Simulation summary

aqueous ligand substitution [TeO(HO2)2(OH)3]⁻ + H2O2 → [TeO(HO2)3(OH)2]⁻ + H2O, ligand, in any protonation state: peroxide by ωB97M-V/C-PCM//B3LYP-D4 with no outer waters (remark: not checked against measurements, and ωB97M-V/SMD's mean absolute error on binding constants is 8.1 log units) => log10 of the equilibrium constant at 25 °C -3.1